Q: What does HISS give for interstitial F next to interstitial O in diamond cubic Si (Fd-3m) (net spin 0 μB at charge +1 and 1 μB at charge 0) (remark: one charge is never the lowest (negative U))?
A: The ΔQ (+1/0) is 2.88 amu^½ Å and the max. atomic displacement, +1/0 is 0.43 angstrom.

Task: estimate the DD-r2SCAN result for a Hᵢ center in 3C-GaP (net spin 1 μB at charge 0 and 0 μB at charge -1, in a metastable form at charge -1) (remark: one charge is never the lowest (negative U)).
Answer: ΔQ (0/-1) 2.44 amu^½ Å and max. atomic displacement, 0/-1 0.24 angstrom

Q: What does DD-r2SCAN give for the (C_O–As_Si) defect complex in α-quartz SiO₂ (P3₂21, No. 154) (net spin 2 μB at charge +3 and 1 μB at charge +2, in a metastable form at charge +2) (remark: it has rearranged away from the named sites; one charge is never the lowest (negative U); the same atoms are lower as another defect; the spin is unsure; the pair isn't bound at some charges; an unsure charge correction)?
A: The ΔQ (+3/+2) is 4.40 amu^½ Å and the max. atomic displacement, +3/+2 is 0.44 angstrom.

Q: What does HSE06 hybrid DFT give for near-interfacial H_i defect in an a-HfO₂/a-Al₂O₃ stack (2.7 Å into the amorphous HfO2 from interface 1, bonded to 1 O at charge +1, bonded to 2 Hf at charge -1) (remark: one site in one model; includes a wider rearrangement of the stack; its depth differs with its charge; this method missed its lab check; includes rebonding)?
A: The ΔQ (+1/-1) is 17.0 amu^½ Å.

Task: estimate the r2SCAN meta-GGA result for a vacancy of O in α-SnO (P4/nmm) (net spin 0 μB at charge +2 and 1 μB at charge +1) (remark: one charge is never the lowest (negative U)).
Answer: ΔQ (+2/+1) 4.24 amu^½ Å and max. atomic displacement, +2/+1 0.22 angstrom

Task: estimate the HISS result for the (Zn_Ga–Li_Ga) defect complex in wurtzite GaN (net spin 1 μB at charge 0 and 2 μB at charge -1, in a metastable form at charge 0) (remark: may be a broken-symmetry spin state).
Answer: ΔQ (0/-1) 1.99 amu^½ Å and max. atomic displacement, 0/-1 0.26 angstrom

Q: What does HISS give for a Sb_Y center in cubic Y₂O₃ (on the Y site with 6 O neighbours at a mean 2.28 Å, net spin 0 μB at charge +2 and 1 μB at charge +1) (remark: one charge is never the lowest (negative U))?
A: The ΔQ (+2/+1) is 2.32 amu^½ Å and the max. atomic displacement, +2/+1 is 0.28 angstrom.

Q: What does DD-r2SCAN give for B on C's site in 3C-SiC (F-43m) (net spin 1 μB at charge 0 and 0 μB at charge -1)?
A: The ΔQ (0/-1) is 0.77 amu^½ Å and the max. atomic displacement, 0/-1 is 0.08 angstrom.

Task: estimate the HSE06 hybrid DFT result for the (O_N–B_Si) defect complex in β-Si₃N₄ (on the N site with 3 Si neighbours at a mean 1.74 Å, net spin 1 μB at charge -1 and 0 μB at charge -2, in a metastable form at charge -2) (remark: one charge is never the lowest (negative U); the pair isn't bound at some charges).
Answer: ΔQ (-1/-2) 2.19 amu^½ Å and max. atomic displacement, -1/-2 0.20 angstrom

Q: What does HSE06 hybrid DFT give for a Ga vacancy near the interface of Al2SiO5 on GaN(0001) (6.1 Å into the GaN from interface 1, the Ga face, (0001), of GaN against Al2SiO5, at a site bonded to 4 N) (remark: one site in one model; the defect moves or rebonds away from this site; this method missed its lab check; includes rebonding)?
A: The ΔQ (+2/0) is 13.3 amu^½ Å.

Q: What does r2SCAN meta-GGA give for Rh on Sn's site in rutile SnO2 (P42/mnm) (net spin 1 μB at charge 0 and 0 μB at charge -1)?
A: The ΔQ (0/-1) is 0.96 amu^½ Å and the max. atomic displacement, 0/-1 is 0.06 angstrom.

Task: estimate the HSE06 hybrid DFT result for N on O's site next to a vacancy of Ga in β-Ga2O3 (C2/m) (on the Ga site with 4 O neighbours at a mean 1.84 Å and the O site with 3 Ga neighbours at a mean 1.87 Å, net spin 1 μB at charge -1 and 0 μB at charge -2, in a metastable form at charge -1) (remark: one charge is never the lowest (negative U)).
Answer: ΔQ (-1/-2) 3.58 amu^½ Å and max. atomic displacement, -1/-2 0.27 angstrom